Calculated properties

1. α-molybdenum ditelluride, Rh_{Mo} center: DD-RSH-CAM nearest-neighbor Rh-Te distance (charge state +1) 2.59 Å, Rh dopant offset from the lattice site at q = +1 0.32 Å, nearest-neighbor Rh-Te distance (charge state 0) 2.60 Å, Rh dopant offset from the lattice site at q = 0 0.31 Å, nearest-neighbor Rh-Te distance (charge state -1) 2.62 Å, Rh dopant offset from the lattice site at q = -1 0.29 Å